Calculated properties

Within DD-RSH-CAM, Ca on In's site in zinc-blende InSb in F-43m is found to have a distance from the Ca atom to its nearest neighbour, Sb (charge -1) of 3.01 Å and a displacement of the Ca atom from the lattice site (charge -1) of 2.37 Å.